DFT results

monoclinic UNa₂K₂S₄ in C2/m
functional: r²SCAN+rVV10 shifted to the HSE06 gap
absorption threshold for vertical transitions at α = 1 μm⁻¹: 3.09 eV
theoretical absorption edge offset above E$_{g}$: 0.22 eV
absorption threshold for vertical transitions at α = 10 μm⁻¹: 3.89 eV
α at 589 nm (direct transitions only): 0.00 per μm
ideal PCE at 0.5 μm absorber thickness (direct transitions only): 2.1 %

C18H16F4N2 in P-1
functional: r²SCAN+rVV10 shifted to the HSE06 gap
absorption threshold for vertical transitions at α = 1 μm⁻¹: 4.18 eV
theoretical absorption edge offset above E$_{g}$: 0.01 eV
absorption threshold for vertical transitions at α = 10 μm⁻¹: 4.40 eV
α at 589 nm (direct transitions only): 0.00 per μm
ideal PCE at 0.5 μm absorber thickness (direct transitions only): 0.0 %

β-lithium metagallate
functional: r²SCAN shifted to the HSE06 gap
absorption threshold for vertical transitions at α = 1 μm⁻¹: 5.13 eV
theoretical absorption edge offset above E$_{g}$: 0.04 eV
absorption threshold for vertical transitions at α = 10 μm⁻¹: 5.56 eV
α at 589 nm (direct transitions only): 0.00 per μm
ideal PCE at 0.5 μm absorber thickness (direct transitions only): 0.0 %

Br$_{2}$IK$_{3}$ in P$\bar{3}$m1
functional: r²SCAN+rVV10 shifted to the HSE06 gap
absorption threshold for vertical transitions at α = 1 μm⁻¹: 4.99 eV
theoretical absorption edge offset above E$_{g}$: 0.14 eV
absorption threshold for vertical transitions at α = 10 μm⁻¹: 6.17 eV
α at 589 nm (direct transitions only): 0.00 per μm
ideal PCE at 0.5 μm absorber thickness (direct transitions only): 0.0 %

La$_{3}$Bi$_{13}$Ti$_{12}$O$_{48}$ (lanthanum bismuth titanium oxide) in P1
functional: r²SCAN shifted to the HSE06 gap
absorption threshold for vertical transitions at α = 1 μm⁻¹: 4.19 eV
theoretical absorption edge offset above E$_{g}$: 0.43 eV
absorption threshold for vertical transitions at α = 10 μm⁻¹: 4.62 eV
α at 589 nm (direct transitions only): 0.00 per μm
ideal PCE at 0.5 μm absorber thickness (direct transitions only): 0.0 %

C$_{12}$H$_{8}$Br$_{2}$N$_{4}$Ni in P$\bar{1}$
functional: r²SCAN+rVV10 shifted to the HSE06 gap
absorption threshold for vertical transitions at α = 1 μm⁻¹: 3.75 eV
theoretical absorption edge offset above E$_{g}$: 0.87 eV
absorption threshold for vertical transitions at α = 10 μm⁻¹: 4.29 eV
α at 589 nm (direct transitions only): 0.00 per μm
ideal PCE at 0.5 μm absorber thickness (direct transitions only): 0.8 %

Br$_{2}$ClNa$_{3}$ in Immm
functional: r²SCAN+rVV10 shifted to the HSE06 gap
absorption threshold for vertical transitions at α = 1 μm⁻¹: 5.74 eV
theoretical absorption edge offset above E$_{g}$: 0.09 eV
absorption threshold for vertical transitions at α = 10 μm⁻¹: 6.50 eV
α at 589 nm (direct transitions only): 0.00 per μm
ideal PCE at 0.5 μm absorber thickness (direct transitions only): 0.0 %

PbYIO6 in P-31c
functional: r²SCAN shifted to the HSE06 gap
absorption threshold for vertical transitions at α = 1 μm⁻¹: 3.46 eV
theoretical absorption edge offset above E$_{g}$: 0.16 eV
absorption threshold for vertical transitions at α = 10 μm⁻¹: 4.01 eV
α at 589 nm (direct transitions only): 0.00 per μm
ideal PCE at 0.5 μm absorber thickness (direct transitions only): 1.4 %

Rb$_{3}$CeAc$_{3}$O$_{8}$ (rubidium cerium actinium oxide) in R$\bar{3}$m
functional: r²SCAN shifted to the HSE06 gap
absorption threshold for vertical transitions at α = 1 μm⁻¹: 4.55 eV
theoretical absorption edge offset above E$_{g}$: 0.37 eV
absorption threshold for vertical transitions at α = 10 μm⁻¹: 4.75 eV
α at 589 nm (direct transitions only): 0.00 per μm
ideal PCE at 0.5 μm absorber thickness (direct transitions only): 0.0 %

La$_{3}$InS$_{6}$ (lanthanum indium sulfide) in Cmc2$_{1}$
functional: r²SCAN+rVV10 shifted to the HSE06 gap
absorption threshold for vertical transitions at α = 1 μm⁻¹: 3.39 eV
theoretical absorption edge offset above E$_{g}$: 0.13 eV
absorption threshold for vertical transitions at α = 10 μm⁻¹: 3.76 eV
α at 589 nm (direct transitions only): 0.00 per μm
ideal PCE at 0.5 μm absorber thickness (direct transitions only): 1.8 %

Ba$_{3}$Br$_{2}$Gd$_{2}$O$_{5}$ in I4/mmm
functional: r²SCAN shifted to the HSE06 gap
absorption threshold for vertical transitions at α = 1 μm⁻¹: 5.62 eV
theoretical absorption edge offset above E$_{g}$: 0.77 eV
absorption threshold for vertical transitions at α = 10 μm⁻¹: 6.03 eV
α at 589 nm (direct transitions only): 0.00 per μm
ideal PCE at 0.5 μm absorber thickness (direct transitions only): 0.0 %

Ba4WN4Cl2 in P21/m
functional: r²SCAN+rVV10 shifted to the HSE06 gap
absorption threshold for vertical transitions at α = 1 μm⁻¹: 3.66 eV
theoretical absorption edge offset above E$_{g}$: 0.35 eV
absorption threshold for vertical transitions at α = 10 μm⁻¹: 4.04 eV
α at 589 nm (direct transitions only): 0.00 per μm
ideal PCE at 0.5 μm absorber thickness (direct transitions only): 0.7 %

C$_{10}$H$_{16}$N$_{6}$O$_{6}$ in P2$_{1}$/c
functional: r²SCAN+rVV10 shifted to the HSE06 gap
absorption threshold for vertical transitions at α = 1 μm⁻¹: 5.41 eV
theoretical absorption edge offset above E$_{g}$: 0.07 eV
absorption threshold for vertical transitions at α = 10 μm⁻¹: 6.55 eV
α at 589 nm (direct transitions only): 0.00 per μm
ideal PCE at 0.5 μm absorber thickness (direct transitions only): 0.0 %

O$_{6}$Pb$_{2}$SbY in C2/c
functional: r²SCAN shifted to the HSE06 gap
absorption threshold for vertical transitions at α = 1 μm⁻¹: 3.99 eV
theoretical absorption edge offset above E$_{g}$: 0.04 eV
absorption threshold for vertical transitions at α = 10 μm⁻¹: 4.53 eV
α at 589 nm (direct transitions only): 0.00 per μm
ideal PCE at 0.5 μm absorber thickness (direct transitions only): 0.0 %

C16H20NiO10 in P-1
functional: r²SCAN+rVV10 shifted to the HSE06 gap
absorption threshold for vertical transitions at α = 1 μm⁻¹: 3.82 eV
theoretical absorption edge offset above E$_{g}$: 0.23 eV
absorption threshold for vertical transitions at α = 10 μm⁻¹: 3.87 eV
α at 589 nm (direct transitions only): 0.00 per μm
ideal PCE at 0.5 μm absorber thickness (direct transitions only): 0.2 %

BF$_{3}$Na$_{2}$O$_{4}$S in P$\bar{1}$
functional: r²SCAN shifted to the HSE06 gap
absorption threshold for vertical transitions at α = 1 μm⁻¹: 9.22 eV
theoretical absorption edge offset above E$_{g}$: 1.20 eV
absorption threshold for vertical transitions at α = 10 μm⁻¹: 10.14 eV
α at 589 nm (direct transitions only): 0.00 per μm
ideal PCE at 0.5 μm absorber thickness (direct transitions only): 0.0 %

RbGdCdS$_{3}$ (rubidium gadolinium cadmium sulfide) in Cmcm
functional: r²SCAN+rVV10 shifted to the HSE06 gap
absorption threshold for vertical transitions at α = 1 μm⁻¹: 3.71 eV
theoretical absorption edge offset above E$_{g}$: 0.08 eV
absorption threshold for vertical transitions at α = 10 μm⁻¹: 3.90 eV
α at 589 nm (direct transitions only): 0.00 per μm
ideal PCE at 0.5 μm absorber thickness (direct transitions only): 0.5 %

InRuF$_{6}$ (indium ruthenium fluoride) in R$\bar{3}$
functional: r²SCAN shifted to the HSE06 gap
absorption threshold for vertical transitions at α = 1 μm⁻¹: 2.82 eV
theoretical absorption edge offset above E$_{g}$: 0.06 eV
absorption threshold for vertical transitions at α = 10 μm⁻¹: 4.33 eV
α at 589 nm (direct transitions only): 0.00 per μm
ideal PCE at 0.5 μm absorber thickness (direct transitions only): 2.7 %

C$_{2}$O$_{6}$TlY in C2/c
functional: r²SCAN shifted to the HSE06 gap + spin-orbit coupling
absorption threshold for vertical transitions at α = 1 μm⁻¹: 5.67 eV
theoretical absorption edge offset above E$_{g}$: 0.22 eV
absorption threshold for vertical transitions at α = 10 μm⁻¹: 5.86 eV
α at 589 nm (direct transitions only): 0.00 per μm
ideal PCE at 0.5 μm absorber thickness (direct transitions only): 0.0 %

F$_{3}$Ga$_{2}$O$_{9}$P$_{3}$ in P6$_{3}$/m
functional: r²SCAN shifted to the HSE06 gap
absorption threshold for vertical transitions at α = 1 μm⁻¹: 7.94 eV
theoretical absorption edge offset above E$_{g}$: 0.77 eV
absorption threshold for vertical transitions at α = 10 μm⁻¹: 8.52 eV
α at 589 nm (direct transitions only): 0.00 per μm
ideal PCE at 0.5 μm absorber thickness (direct transitions only): 0.0 %

SrCa$_{2}$HgF$_{8}$ (strontium calcium mercury fluoride) in Pmmm
functional: r²SCAN shifted to the HSE06 gap
absorption threshold for vertical transitions at α = 1 μm⁻¹: 6.19 eV
theoretical absorption edge offset above E$_{g}$: 0.90 eV
absorption threshold for vertical transitions at α = 10 μm⁻¹: 6.44 eV
α at 589 nm (direct transitions only): 0.00 per μm
ideal PCE at 0.5 μm absorber thickness (direct transitions only): 0.0 %

Ge$_{2}$KLuO$_{6}$ in C2/c
functional: r²SCAN shifted to the HSE06 gap
absorption threshold for vertical transitions at α = 1 μm⁻¹: 5.64 eV
theoretical absorption edge offset above E$_{g}$: 0.27 eV
absorption threshold for vertical transitions at α = 10 μm⁻¹: 6.55 eV
α at 589 nm (direct transitions only): 0.00 per μm
ideal PCE at 0.5 μm absorber thickness (direct transitions only): 0.0 %

K$_{2}$FeF$_{4}$ (potassium iron fluoride) in I4/mmm
functional: r²SCAN+U shifted to the HSE06 gap
absorption threshold for vertical transitions at α = 1 μm⁻¹: 6.09 eV
theoretical absorption edge offset above E$_{g}$: 2.51 eV
absorption threshold for vertical transitions at α = 10 μm⁻¹: 6.70 eV
α at 589 nm (direct transitions only): 0.00 per μm
ideal PCE at 0.5 μm absorber thickness (direct transitions only): 0.0 %

AgNiFeF$_{6}$ (silver nickel iron fluoride) in P$\bar{3}$1c
functional: r²SCAN+U shifted to the HSE06 gap
absorption threshold for vertical transitions at α = 1 μm⁻¹: 3.27 eV
theoretical absorption edge offset above E$_{g}$: 0.05 eV
absorption threshold for vertical transitions at α = 10 μm⁻¹: 3.33 eV
α at 589 nm (direct transitions only): 0.00 per μm
ideal PCE at 0.5 μm absorber thickness (direct transitions only): 1.7 %